LiAlP4O12 (Pbcn): calculated and measured properties

Density. Calculations give 2.53 g/cm³ with DFT (r2SCAN). In the lab it is 2.541 g/cm³ (orthorhombic, single crystal, calculated from X-ray cell).